Simulation summary

K3Li3MgI8 (space group R-3m); r2SCAN+rVV10; main component Vzz of the EFG tensor at K -1.21 ×10²¹ V/m²; EFG asymmetry parameter η at the K site 0.19; modulus of the potassium nuclear quadrupole coupling e²Qq/h 1.76 MHz; max. NQR freq. (K) 0.886 MHz; main component Vzz of the EFG tensor at Li 0.008 ×10²¹ V/m²; EFG asymmetry parameter η at the Li site 0.24